First-principles data

MgYZn2Pb (I-4m2) | OFR2 | electronic DOS in a window of about ±0.2 eV centered on the Fermi energy: 0.240 states/eV per atom
Cu2Te2S (C2/m) | HSE06 hybrid DFT | electronic DOS in a window of about ±0.2 eV centered on the Fermi energy: 0.296 states/eV per atom
SiGa (Amm2) | r²SCAN-L | electronic DOS in a window of about ±0.2 eV centered on the Fermi energy: 0.412 states/eV per atom
Ag2ZnAsS4 (I-42m), on the lattice of Cu2ZnAsS4 | r²SCAN+SOC | electronic DOS in a window of about ±0.2 eV centered on the Fermi energy: 0.272 states/eV per atom
ordered Ti0.5Hf0.5B (Amm2) | vdW-DF-cx | electronic DOS in a window of about ±0.2 eV centered on the Fermi energy: 0.565 states/eV per atom | Fermi-surface average of v_F: 3.676 10⁵ m/s
ZnPbAsSb (Cc) | DFT (PBEsol) | electronic DOS in a window of about ±0.2 eV centered on the Fermi energy: 0.104 states/eV per atom
Hf2RhCu3 (P4mm) | vdW-DF3-opt1 | electronic DOS in a window of about ±0.2 eV centered on the Fermi energy: 0.499 states/eV per atom
TiW (I4/mmm) | rev-vdW-DF2 | electronic DOS in a window of about ±0.2 eV centered on the Fermi energy: 1.438 states/eV per atom
TaRh2 (Cmmm), -0.8% biaxial strain in the (001) plane | r2SCAN meta-GGA | electronic DOS in a window of about ±0.2 eV centered on the Fermi energy: 0.464 states/eV per atom | strain-induced change in total energy: 2.383 meV per atom | half-trace of the in-plane stress tensor (compression negative): -3.223 GPa
ZrMn2 (I4/mmm), on the lattice of VMn2 | MS-B86bl | electronic DOS in a window of about ±0.2 eV centered on the Fermi energy: 0.839 states/eV per atom | Fermi-surface average of v_F: 3.416 10⁵ m/s
TiAl3-type Pd3In, +0.75% uniaxial strain along [110] | r2SCAN meta-GGA | electronic DOS in a window of about ±0.2 eV centered on the Fermi energy: 0.360 states/eV per atom | Fermi-surface average of v_F: 7.279 10⁵ m/s | strain-induced change in total energy: 0.271 meV per atom | σ (uniaxial, tension positive): 0.752 GPa
Cu2CdPbSTe3 (Cm), on the lattice of Cu2CdGeSTe3 | DFT-LDA | electronic DOS in a window of about ±0.2 eV centered on the Fermi energy: 0.157 states/eV per atom
Zn5InGe (P4/mmm), on the lattice of Au5InGe | DFT-LDA (remark: doubtful) | electronic DOS in a window of about ±0.2 eV centered on the Fermi energy: 0.272 states/eV per atom
AgCu5 (P4/mmm), at 10 GPa | BEEF-vdW | electronic DOS in a window of about ±0.2 eV centered on the Fermi energy: 0.295 states/eV per atom
Mg3Cu2 (P-3m1) | DFT (PBEsol) | electronic DOS in a window of about ±0.2 eV centered on the Fermi energy: 0.463 states/eV per atom | ħω_p (directional average): 7.299 eV | ω_p (basal plane): 7.222 eV | unscreened plasma frequency along c: 7.451 eV | (ρλ)_avg over directions: 8.552 10⁻¹⁶ Ω m² | basal-plane resistivity scaling figure of merit (ρ_0λ): 8.974 10⁻¹⁶ Ω m²
BaAgGa3 (I4mm), +0.8% biaxial strain in the (001) plane | OFR2 | electronic DOS in a window of about ±0.2 eV centered on the Fermi energy: 0.420 states/eV per atom | strain-induced change in total energy: 1.072 meV per atom | half-trace of the in-plane stress tensor (compression negative): 0.625 GPa
TiAgB (Cmcm), -2.4% biaxial strain in the (100) plane | AM05 | electronic DOS in a window of about ±0.2 eV centered on the Fermi energy: 0.363 states/eV per atom
B2 TiRu (Pm-3m) | DFT-LDA | electronic DOS in a window of about ±0.2 eV centered on the Fermi energy: 0.264 states/eV per atom | Fermi-surface average of v_F: 7.477 10⁵ m/s
Pd6InSb (P-6m2) | r2SCAN meta-GGA | electronic DOS in a window of about ±0.2 eV centered on the Fermi energy: 0.368 states/eV per atom
CaScP (P4/nmm) | OFR2 | electronic DOS in a window of about ±0.2 eV centered on the Fermi energy: 0.807 states/eV per atom
NbRuMo4 (Cmm2) | optB88-vdW | electronic DOS in a window of about ±0.2 eV centered on the Fermi energy: 1.023 states/eV per atom
Hf2Si (I4/mcm), +1.2% biaxial strain in the (001) plane | SCAN | electronic DOS in a window of about ±0.2 eV centered on the Fermi energy: 0.355 states/eV per atom
Co7Ag (Fm-3m), on the lattice of Co7Cu | HSE06 hybrid DFT | electronic DOS in a window of about ±0.2 eV centered on the Fermi energy: 0.306 states/eV per atom | spin polarization near the Fermi level: -27.88 % | maximum local spin moment: 2.124 μ_B
ZrNiCu (I4mm) | r2SCAN meta-GGA | electronic DOS in a window of about ±0.2 eV centered on the Fermi energy: 0.414 states/eV per atom | Fermi-surface average of v_F: 4.716 10⁵ m/s
ordered Sn2.5Si1.5Pb (R3m), on the lattice of Sn5Ge2Si3 | optB88-vdW | electronic DOS in a window of about ±0.2 eV centered on the Fermi energy: 0.219 states/eV per atom
Ca2AuCuP2 (P-6m2), +0.5% biaxial strain in the (10-10) plane | DFT (PBEsol) | electronic DOS in a window of about ±0.2 eV centered on the Fermi energy: 0.230 states/eV per atom | strain-induced change in total energy: 0.458 meV per atom | half-trace of the in-plane stress tensor (compression negative): 0.684 GPa
AuPd2Sn (P3m1) | HSE06 hybrid DFT | electronic DOS in a window of about ±0.2 eV centered on the Fermi energy: 0.347 states/eV per atom | Fermi-surface average of v_F: 6.468 10⁵ m/s
Ti3Hf (Amm2), on the lattice of Ti3Nb | WC | electronic DOS in a window of about ±0.2 eV centered on the Fermi energy: 1.245 states/eV per atom | Fermi-surface average of v_F: 2.481 10⁵ m/s
ordered W0.5Mo0.5Rh (P4/mmm) | r2SCAN meta-GGA | electronic DOS in a window of about ±0.2 eV centered on the Fermi energy: 0.459 states/eV per atom | Fermi-surface average of v_F: 7.365 10⁵ m/s | Voigt–Reuss–Hill shear modulus: 160.4 GPa | Young's modulus (Voigt–Reuss–Hill average): 408.9 GPa | elastic constant C11: 613.8 GPa | elastic constant C12: 96.94 GPa
PdNi2Ga (P4/mmm) | WC | electronic DOS in a window of about ±0.2 eV centered on the Fermi energy: 0.902 states/eV per atom | Fermi-surface average of v_F: 2.563 10⁵ m/s | spin polarization near the Fermi level: -43.97 % | maximum local spin moment: 0.354 μ_B
VCrIr3Mn3 (P-6m2) | HSE06 hybrid DFT (remark: doubtful: a missing or small moment may come from starting with too little spin, or none) | electronic DOS in a window of about ±0.2 eV centered on the Fermi energy: 0.955 states/eV per atom
Cu3PtGa4 (P4/mmm), on the lattice of Ir3PtGa4 | optB88-vdW | electronic DOS in a window of about ±0.2 eV centered on the Fermi energy: 0.360 states/eV per atom